Relaxed structures from a DFT study of atomic W adsorbed on Si-terminated tetragonal WSi2(112) precovered with 14.5 Si per nm²

They can include metastable forms and reference structures, such as a clean host or a free molecule. Learned potentials proposed many of the starting structures, and made any amorphous part.

A slab (Si78W25), relaxed in rev-vdW-DF2 with the first 48 atoms held:
103
Lattice="12.8777 0 0 -3.2607 9.6582 0 0 0 25" pbc="T T F"
Si 3.079 3.092 6
Si 9.518 3.092 6
Si -0.154 6.311 6
Si 6.285 6.311 6
Si 3.051 9.531 6
Si 9.49 9.531 6
Si 5.51 2.3 6.67
Si 11.949 2.3 6.67
Si 2.276 5.519 6.67
Si 8.715 5.519 6.67
Si -0.957 8.739 6.67
Si 5.482 8.739 6.67
W 1.479 1.485 7.322
W 7.918 1.485 7.322
W 4.685 4.705 7.322
W 11.124 4.705 7.322
W 1.451 7.924 7.322
W 7.89 7.924 7.322
Si 3.887 0.671 7.973
Si 10.326 0.671 7.973
Si 0.654 3.89 7.973
Si 7.093 3.89 7.973
Si 3.86 7.109 7.973
Si 10.299 7.109 7.973
Si 3.085 3.098 8.643
Si 9.524 3.098 8.643
Si -0.148 6.317 8.643
Si 6.29 6.317 8.643
Si 3.057 9.537 8.643
Si 9.496 9.537 8.643
W 5.493 2.283 9.294
W 11.932 2.283 9.294
W 2.26 5.503 9.294
W 8.699 5.503 9.294
W -0.973 8.722 9.294
W 5.465 8.722 9.294
Si 1.462 1.468 9.946
Si 7.901 1.468 9.946
Si 4.668 4.688 9.946
Si 11.107 4.688 9.946
Si 1.435 7.907 9.946
Si 7.874 7.907 9.946
Si 3.893 0.676 10.616
Si 10.332 0.676 10.616
Si 0.66 3.896 10.616
Si 7.099 3.896 10.616
Si 3.866 7.115 10.616
Si 10.304 7.115 10.616
W 3.088 3.067 11.309
W 9.524 3.083 11.271
W -0.18 6.341 11.262
W 6.302 6.313 11.317
W 3.036 9.529 11.293
W 9.486 9.529 11.255
Si 5.503 2.247 11.902
Si 2.263 5.508 11.891
Si 8.692 5.518 11.892
Si 5.482 8.711 11.902
Si 11.963 2.26 11.994
Si -1.049 8.782 11.951
Si 4.71 4.695 12.572
Si 11.121 4.682 12.606
Si 7.95 7.987 12.58
Si 7.902 1.458 12.684
Si 1.426 7.932 12.695
Si 1.405 1.484 12.771
W 10.302 0.685 13.241
W 7.135 3.868 13.184
W 0.7 4.002 13.174
W 3.877 7.113 13.162
W 10.301 7.074 13.277
W 3.864 0.694 13.352
Si 9.576 3.097 13.831
Si -0.216 6.249 13.798
Si 3.081 3.151 13.865
Si 3.09 9.477 13.864
Si 6.232 6.172 14.016
Si 5.393 2.627 14.499
Si 8.785 5.381 14.47
Si 2.091 5.852 14.513
Si -0.768 8.451 14.507
Si 5.362 8.89 14.495
Si 12.211 1.315 14.697
Si 8.833 8.525 14.93
W 1.514 2.204 15.508
Si -0.61 3.981 15.492
Si 4.364 5.977 15.562
Si 9.546 1.414 15.77
Si 7.726 3.262 15.769
Si 10.81 6.08 15.839
Si 5.359 0.323 15.967
Si 7.208 7.164 16.041
Si 3.672 3.704 16.197
Si 3.011 0.377 16.262
Si 3.415 7.864 16.72
Si 0.237 0.239 16.756
Si 1.395 6.495 16.77
Si 8.636 5.344 16.894
Si 5.623 8.839 16.889
Si 11.555 2.136 17.001
Si 5.694 2.496 16.952
Si -0.691 7.761 16.986
Si 1.377 4.055 17.197

A slab (Si78W25), relaxed in rev-vdW-DF2 with the first 48 atoms held:
103
Lattice="12.8777 0 0 -3.2607 9.6582 0 0 0 25" pbc="T T F"
Si 3.079 3.092 6
Si 9.518 3.092 6
Si -0.154 6.311 6
Si 6.285 6.311 6
Si 3.051 9.531 6
Si 9.49 9.531 6
Si 5.51 2.3 6.67
Si 11.949 2.3 6.67
Si 2.276 5.519 6.67
Si 8.715 5.519 6.67
Si -0.957 8.739 6.67
Si 5.482 8.739 6.67
W 1.479 1.485 7.322
W 7.918 1.485 7.322
W 4.685 4.705 7.322
W 11.124 4.705 7.322
W 1.451 7.924 7.322
W 7.89 7.924 7.322
Si 3.887 0.671 7.973
Si 10.326 0.671 7.973
Si 0.654 3.89 7.973
Si 7.093 3.89 7.973
Si 3.86 7.109 7.973
Si 10.299 7.109 7.973
Si 3.085 3.098 8.643
Si 9.524 3.098 8.643
Si -0.148 6.317 8.643
Si 6.29 6.317 8.643
Si 3.057 9.537 8.643
Si 9.496 9.537 8.643
W 5.493 2.283 9.294
W 11.932 2.283 9.294
W 2.26 5.503 9.294
W 8.699 5.503 9.294
W -0.973 8.722 9.294
W 5.465 8.722 9.294
Si 1.462 1.468 9.946
Si 7.901 1.468 9.946
Si 4.668 4.688 9.946
Si 11.107 4.688 9.946
Si 1.435 7.907 9.946
Si 7.874 7.907 9.946
Si 3.893 0.676 10.616
Si 10.332 0.676 10.616
Si 0.66 3.896 10.616
Si 7.099 3.896 10.616
Si 3.866 7.115 10.616
Si 10.304 7.115 10.616
W 9.489 9.532 11.232
W 3.093 3.083 11.322
W 9.509 3.082 11.251
W -0.159 6.319 11.277
W 6.28 6.323 11.326
W 3.059 9.522 11.363
Si 5.497 2.27 11.932
Si 11.92 2.274 11.904
Si 2.264 5.502 11.912
Si 8.717 5.511 11.879
Si -1.022 8.737 11.932
Si 5.472 8.711 11.948
Si 1.44 1.463 12.588
Si 7.975 1.494 12.597
Si 7.952 7.987 12.556
Si 4.706 4.701 12.652
Si 11.099 4.679 12.667
Si 1.413 7.918 12.671
W 10.385 0.68 13.238
W 0.638 3.904 13.174
W 7.139 3.896 13.189
W 10.318 7.104 13.232
W 3.844 0.668 13.294
W 3.843 7.089 13.332
Si -0.185 6.273 13.837
Si 2.988 3.126 13.909
Si 9.576 3.134 13.872
Si 6.347 6.225 13.91
Si 2.928 9.452 14.007
Si -0.498 1.868 14.456
Si 8.764 5.519 14.468
Si -0.975 8.642 14.54
Si 5.706 2.286 14.559
Si 2.091 5.582 14.56
Si 5.425 9.06 14.564
Si 8.875 8.803 14.732
Si 2.586 1.526 15.598
Si -0.455 4.135 15.628
Si 9.64 1.523 15.696
Si 7.84 3.233 15.685
Si -2.026 6.132 15.827
Si 4.892 6.079 15.761
Si 3.29 7.834 15.934
Si 4.428 0.112 16.007
Si 7.275 7.248 15.978
Si 3.815 3.902 16.06
W 7.068 0.68 16.152
Si 0.47 0.577 16.297
Si 1.238 6.899 16.63
Si 1.611 4.637 16.886
Si 8.646 5.352 16.895
Si -0.761 8.165 16.927
Si 11.652 2.23 16.964
Si 5.316 2.293 17.083
Si 5.489 8.61 17.057

A slab (Si78W25), relaxed in rev-vdW-DF2 with the first 48 atoms held:
103
Lattice="12.8777 0 0 -3.2607 9.6582 0 0 0 25" pbc="T T F"
Si 3.079 3.092 6
Si 9.518 3.092 6
Si -0.154 6.311 6
Si 6.285 6.311 6
Si 3.051 9.531 6
Si 9.49 9.531 6
Si 5.51 2.3 6.67
Si 11.949 2.3 6.67
Si 2.276 5.519 6.67
Si 8.715 5.519 6.67
Si -0.957 8.739 6.67
Si 5.482 8.739 6.67
W 1.479 1.485 7.322
W 7.918 1.485 7.322
W 4.685 4.705 7.322
W 11.124 4.705 7.322
W 1.451 7.924 7.322
W 7.89 7.924 7.322
Si 3.887 0.671 7.973
Si 10.326 0.671 7.973
Si 0.654 3.89 7.973
Si 7.093 3.89 7.973
Si 3.86 7.109 7.973
Si 10.299 7.109 7.973
Si 3.085 3.098 8.643
Si 9.524 3.098 8.643
Si -0.148 6.317 8.643
Si 6.29 6.317 8.643
Si 3.057 9.537 8.643
Si 9.496 9.537 8.643
W 5.493 2.283 9.294
W 11.932 2.283 9.294
W 2.26 5.503 9.294
W 8.699 5.503 9.294
W -0.973 8.722 9.294
W 5.465 8.722 9.294
Si 1.462 1.468 9.946
Si 7.901 1.468 9.946
Si 4.668 4.688 9.946
Si 11.107 4.688 9.946
Si 1.435 7.907 9.946
Si 7.874 7.907 9.946
Si 3.893 0.676 10.616
Si 10.332 0.676 10.616
Si 0.66 3.896 10.616
Si 7.099 3.896 10.616
Si 3.866 7.115 10.616
Si 10.304 7.115 10.616
W 3.084 3.091 11.335
W 9.517 3.095 11.278
W -0.152 6.305 11.289
W 6.273 6.304 11.325
W 3.036 9.523 11.304
W 9.484 9.523 11.272
Si 5.506 2.274 11.902
Si 11.93 2.275 11.894
Si 2.268 5.479 11.927
Si 8.732 5.505 11.895
Si -1.006 8.742 11.901
Si 5.451 8.726 11.896
Si 7.879 7.934 12.538
Si 1.469 1.451 12.576
Si 4.69 4.705 12.636
Si 11.153 4.658 12.643
Si 7.917 1.49 12.694
Si 1.432 7.941 12.671
W 10.335 0.709 13.194
W 0.68 3.843 13.231
W 7.161 3.923 13.243
W 10.365 7.099 13.234
W 3.878 0.724 13.267
W 3.831 7.109 13.317
Si 9.575 3.147 13.87
Si -0.073 6.269 13.853
Si 6.296 6.302 13.933
Si 3.092 9.549 13.885
Si 2.92 2.963 14.106
Si 9.107 9.102 14.236
Si -0.562 1.863 14.458
Si 5.425 2.624 14.494
Si 8.703 5.605 14.531
Si -0.75 8.56 14.464
Si 5.479 8.961 14.494
Si 2.147 5.561 14.601
Si -1.717 5.78 15.581
Si 2.702 1.002 15.808
Si 9.627 1.466 15.766
Si 7.758 3.319 15.831
Si -0.206 3.934 15.768
Si 4.696 6.066 15.751
Si 5.056 0.497 15.872
Si 3.224 8.004 15.954
W 9.495 7.448 16.137
Si 3.854 3.854 16.215
Si 6.867 7.298 16.21
Si 0.326 0.356 16.376
Si 1.096 6.918 16.474
Si -0.97 8.121 16.838
Si 5.325 9.07 16.889
Si 11.668 2.097 16.957
Si 5.733 2.493 16.988
Si 1.704 4.732 17.01
Si 8.336 5.446 17.096

A slab (Si78W25), relaxed in rev-vdW-DF2 with the first 48 atoms held:
103
Lattice="12.8777 0 0 -3.2607 9.6582 0 0 0 25" pbc="T T F"
Si 3.079 3.092 6
Si 9.518 3.092 6
Si -0.154 6.311 6
Si 6.285 6.311 6
Si 3.051 9.531 6
Si 9.49 9.531 6
Si 5.51 2.3 6.67
Si 11.949 2.3 6.67
Si 2.276 5.519 6.67
Si 8.715 5.519 6.67
Si -0.957 8.739 6.67
Si 5.482 8.739 6.67
W 1.479 1.485 7.322
W 7.918 1.485 7.322
W 4.685 4.705 7.322
W 11.124 4.705 7.322
W 1.451 7.924 7.322
W 7.89 7.924 7.322
Si 3.887 0.671 7.973
Si 10.326 0.671 7.973
Si 0.654 3.89 7.973
Si 7.093 3.89 7.973
Si 3.86 7.109 7.973
Si 10.299 7.109 7.973
Si 3.085 3.098 8.643
Si 9.524 3.098 8.643
Si -0.148 6.317 8.643
Si 6.29 6.317 8.643
Si 3.057 9.537 8.643
Si 9.496 9.537 8.643
W 5.493 2.283 9.294
W 11.932 2.283 9.294
W 2.26 5.503 9.294
W 8.699 5.503 9.294
W -0.973 8.722 9.294
W 5.465 8.722 9.294
Si 1.462 1.468 9.946
Si 7.901 1.468 9.946
Si 4.668 4.688 9.946
Si 11.107 4.688 9.946
Si 1.435 7.907 9.946
Si 7.874 7.907 9.946
Si 3.893 0.676 10.616
Si 10.332 0.676 10.616
Si 0.66 3.896 10.616
Si 7.099 3.896 10.616
Si 3.866 7.115 10.616
Si 10.304 7.115 10.616
W 9.48 9.521 11.219
W 3.069 3.093 11.344
W 9.522 3.092 11.274
W -0.172 6.324 11.297
W 6.286 6.32 11.335
W 3.046 9.517 11.295
Si 5.506 2.26 11.887
Si 2.242 5.501 11.948
Si 8.703 5.52 11.889
Si -0.996 8.732 11.912
Si 5.466 8.709 11.916
Si 11.938 2.268 11.953
Si 1.453 1.424 12.452
Si 4.689 4.716 12.61
Si 7.94 8.02 12.582
Si 7.919 1.471 12.659
Si 11.109 4.705 12.653
Si 1.424 7.93 12.693
W 7.122 3.892 13.18
W 3.942 0.703 13.267
W 10.3 0.711 13.255
W 0.637 3.912 13.305
W 3.849 7.099 13.288
W 10.297 7.136 13.298
Si 9.513 3.157 13.839
Si -0.227 6.309 13.852
Si 3.068 9.502 13.877
Si 3.116 3.1 13.966
Si 6.291 6.227 13.953
Si -1.142 8.834 14.439
Si 5.513 2.507 14.492
Si 8.705 5.515 14.491
Si 5.362 8.993 14.496
Si 1.986 5.879 14.64
Si 1.312 1.754 14.722
Si 11.868 2.028 14.697
Si 8.655 8.784 14.892
Si 4.697 5.976 15.707
Si 9.46 1.474 15.84
Si 7.752 3.349 15.791
Si -0.628 4.229 15.759
Si 5.12 0.316 15.906
Si -2.097 6.214 15.87
Si 7.133 7.237 16.047
W 2.712 0.544 16.232
Si 3.842 3.741 16.161
Si 3.424 7.96 16.164
Si 0.142 0.634 16.538
Si 1.572 4.523 16.743
Si 5.713 2.414 16.942
Si 8.611 5.447 16.915
Si -0.595 7.894 16.853
Si 5.515 8.928 16.916
Si 1.514 6.799 17.025
Si 11.372 2.321 17.102

A slab (Si78W25), relaxed in rev-vdW-DF2 with the first 48 atoms held:
103
Lattice="12.8777 0 0 -3.2607 9.6582 0 0 0 25" pbc="T T F"
Si 3.079 3.092 6
Si 9.518 3.092 6
Si -0.154 6.311 6
Si 6.285 6.311 6
Si 3.051 9.531 6
Si 9.49 9.531 6
Si 5.51 2.3 6.67
Si 11.949 2.3 6.67
Si 2.276 5.519 6.67
Si 8.715 5.519 6.67
Si -0.957 8.739 6.67
Si 5.482 8.739 6.67
W 1.479 1.485 7.322
W 7.918 1.485 7.322
W 4.685 4.705 7.322
W 11.124 4.705 7.322
W 1.451 7.924 7.322
W 7.89 7.924 7.322
Si 3.887 0.671 7.973
Si 10.326 0.671 7.973
Si 0.654 3.89 7.973
Si 7.093 3.89 7.973
Si 3.86 7.109 7.973
Si 10.299 7.109 7.973
Si 3.085 3.098 8.643
Si 9.524 3.098 8.643
Si -0.148 6.317 8.643
Si 6.29 6.317 8.643
Si 3.057 9.537 8.643
Si 9.496 9.537 8.643
W 5.493 2.283 9.294
W 11.932 2.283 9.294
W 2.26 5.503 9.294
W 8.699 5.503 9.294
W -0.973 8.722 9.294
W 5.465 8.722 9.294
Si 1.462 1.468 9.946
Si 7.901 1.468 9.946
Si 4.668 4.688 9.946
Si 11.107 4.688 9.946
Si 1.435 7.907 9.946
Si 7.874 7.907 9.946
Si 3.893 0.676 10.616
Si 10.332 0.676 10.616
Si 0.66 3.896 10.616
Si 7.099 3.896 10.616
Si 3.866 7.115 10.616
Si 10.304 7.115 10.616
W 9.488 9.537 11.233
W 3.079 3.094 11.322
W 9.513 3.079 11.27
W -0.159 6.314 11.278
W 6.298 6.315 11.319
W 3.051 9.53 11.349
Si 5.488 2.276 11.934
Si 11.912 2.275 11.908
Si 2.267 5.51 11.892
Si 8.723 5.499 11.889
Si -0.999 8.728 11.91
Si 5.48 8.711 11.932
Si 1.421 1.479 12.602
Si 7.943 1.478 12.649
Si 7.958 7.993 12.568
Si 4.717 4.688 12.679
Si 11.114 4.695 12.683
Si 1.408 7.909 12.668
W 0.634 3.911 13.19
W 7.153 3.86 13.22
W 10.329 7.125 13.229
W 3.823 0.695 13.265
W 10.35 0.7 13.258
W 3.892 7.085 13.26
Si 9.562 3.125 13.861
Si 3.016 3.197 13.924
Si 6.426 6.245 13.879
Si -0.159 6.324 13.857
Si 2.903 9.406 13.951
Si -0.57 1.987 14.459
Si 8.797 5.531 14.49
Si 2.162 5.59 14.481
Si -1.297 8.968 14.475
Si 5.72 2.249 14.62
Si 5.347 9.031 14.569
Si 8.829 8.871 14.73
Si 4.175 0.031 15.72
Si -0.151 4.444 15.734
Si 9.767 1.546 15.833
Si 2.612 1.756 15.768
Si 5.137 5.935 15.815
Si -1.876 6.313 15.792
Si 3.356 7.4 15.777
Si 7.849 3.327 15.861
Si 7.254 7.324 16.051
Si 3.975 3.836 16.21
W 6.68 0.233 16.262
Si 0.575 0.566 16.347
Si 11.874 2.376 16.883
Si 1.96 5.462 16.879
Si 8.796 5.509 16.893
Si -0.951 8.383 16.878
Si 5.73 9.081 17.015
Si 5.797 2.463 17.096
Si 1.75 8.174 17.544
